Computed values

SnKN in P6<sub>3</sub>mc | r2SCAN | formation enthalpy: -0.11 eV/atom
ZrNi<sub>2</sub>Ge in P6<sub>3</sub>/mmc | r2SCAN (remark: the magnetic order is undecided) | largest atomic magnetic moment: 0.12 μ_B | saturation magnetisation μ_0M_s: 0.06 T | absolute value of the spin polarization at E<sub>F</sub>: 38 % | lowest energy among non-FM spin configurations, referenced to FM: 1 meV per magnetic atom